Q: What does HSE06 hybrid DFT give for Se on As's site next to a vacancy of Ga in zinc-blende GaAs [F-43m] (charge -1, spin 1/2, about Cs symmetry, nucleus: As with 4 Ga at 2.45 to 2.47 Å, 4.16 Å from the atom with the most spin, mean of 2 alike) (remark: probably depends on the cell's size)?
A: The net spin on the atom (in its Voronoi cell) is 0.022 electrons and the net p spin on the atom (in its PAW sphere) is 0.013 electrons.

Task: estimate the HSE06 on r2SCAN geometries result for the 96 O atoms in amorphous In-Zn oxide (In:Zn = 2:1) (defect-free, quenched sample 8) (remark: such values missed their lab check; a learned potential made the glass).
Answer: mean size of the quadrupole coupling C_Q of ¹⁷O (over all) 3.00 MHz, mean size of the quadrupole coupling C_Q of ¹⁷O (over the 23 bonded to 3 metals) 4.77 MHz and mean size of the quadrupole coupling C_Q of ¹⁷O (over the 73 bonded to 4 metals) 2.44 MHz

Q: What does LAK on r2SCAN geometries give for an O atom (bonded to 3 Ga; 2.54 Å from the defect) at an O vacancy (charge +2; the missing O was bonded to 3 Ga; nearest metals Ga at 1.4 Å, Ga at 2.0 Å, Ga at 2.3 Å, Ga at 2.7 Å and Ga at 3.3 Å) in amorphous Ga<sub>2</sub>O<sub>3</sub> (remark: such values missed their lab check; a learned potential made the glass; the sign means little, as η is near 1)?
A: The quadrupole coupling C_Q of ¹⁷O is 4.79 MHz.

Q: What does ωB97M-V//r2SCAN+rVV10 give for NO on H-terminated Si(110), all top-layer Si dangling bonds capped by H (coverage 0.80 per nm², reacted: its N on 2 Si, inserted into a surface bond, and in the surface 1 Si-Si bond opened) (remark: not checked against measurements; other products may be lower)?
A: The reactive adsorption energy from the gas (negative if exothermic) is -0.67 eV.

Task: estimate the DD-PBE0 on HSE06 geometries result for the complex formed by Hf replacing Al and Zn replacing Al in α-alumina (charge -1, spin 1/2, about C1 symmetry, nucleus: Al with 6 O at 1.78 to 2.01 Å, 3.63 Å from the atom with the most spin) (remark: the isotropic part lacks core polarization).
Answer: isotropic ²⁷Al hyperfine coupling a 30.3 MHz and axial ²⁷Al hyperfine coupling b (A∥ = a + 2b) 1.31 MHz

Task: estimate the binary-encounter-Bethe (BEB) theory on G0W0 levels//ωB97X-D3(BJ) result for gaseous ZnBrI (name: bromoiodozinc) (remark: not checked against measurements).
Answer: electron-impact ionization rate coefficient (Maxwellian electrons, kT = 2 eV) 4.7e-16 m³/s, electron-impact ionization rate coefficient (Maxwellian electrons, kT = 3 eV) 3.7e-15 m³/s, electron-impact ionization rate coefficient (Maxwellian electrons, kT = 5 eV) 2.2e-14 m³/s and electron-impact ionization rate coefficient (Maxwellian electrons, kT = 10 eV) 1e-13 m³/s

Q: What does PBEsol ΔSCF on r2SCAN geometries give for Nb on Hf's site next to S on O's site in monoclinic HfO2 [P21/c] (charge +1, on the O site with 3 Hf at 2.04 to 2.14 Å, atom: Hf with 6 O at 2.03 to 2.25 Å and 1 S at 2.57 Å, 2.6 Å from the defect) (remark: such values missed their lab check, which had only other elements; the frozen core may make Hf's shifts 10 to 20% too large)?
A: The core-level Hf 4f binding-energy shift (relative to the perfect crystal) is 0.13 eV.

Task: estimate the HSE06 ΔSCF on r2SCAN+rVV10 geometries result for a C atom (in C7H20NSi, which has no bond to the surface; bonded to 3 H and C; 4.3 Å above the adsorbate-free surface's top heavy atom) of reacted SiMe3(NEt2) (turned into C7H20NSi (with H from the slab, with no bond to the surface)) on hydroxylated anatase TiO2(001), with 4.7 terminal OH per nm² (coverage 0.78 per nm²) (remark: its lab check passed, but had no case like this; the real surface's full reconstruction is left out; other products may be lower).
Answer: core-level C 1s binding energy (from the vacuum level of the adsorbate-free surface, calibrated to one measured line) 291.75 eV